[PET-OMat-S (machine-learned potential)] monoclinic CrMnPt2Cd2 (Pm, monoclinic): bulk modulus = 108 GPa
[r2SCAN meta-GGA] orthorhombic Na2CrSiO5 (Pmmn, orthorhombic): highest spin moment of any atom = 2.010 μB
[DFT (PBE)] rhombohedral ordered In1.5Ga0.5O3 (R3, rhombohedral), -1.2% equibiaxial strain in (0001): length of lattice vector a = 5.383 Å, cell length c = 14.60 Å, D_calc = 6.938 g/cc, mean nearest-neighbour distance = 2.063 Å, shortest O–X distance (X in the first shell) = 1.982 Å, maximum distance from O to its first-shell neighbors = 2.300 Å
[PET-OMAD-S (machine-learned potential)] hexagonal TiSiC2 (P6_3mc, hexagonal), (0001)-plane biaxial strain: +2%, cell clamped out of plane (remark: without LO-TO splitting): highest phonon wavenumber at q = 0 (without LO–TO splitting) = 752 cm^-1
[MACE-MPA-0 (machine-learned potential)] hexagonal niobium monophosphide (P6_3/mmc, hexagonal): lowest ω_opt(Γ) (< 0 if imaginary) = 99.10 cm^-1
[WC] rhombohedral NiCu5Al2 (R-3m, rhombohedral), (11-20)-plane biaxial strain: -3%, cell clamped out of plane: calculated electronic band gap = 0.00 eV
[DFT-LDA] triclinic ordered YGaAl0.5In0.5N3 (P1, triclinic): hole effective mass (harmonic mean over directions) = 1.528 m₀
[DFT (PBE)] KPb2PCl2 (P-6m2): bulk modulus = 30 GPa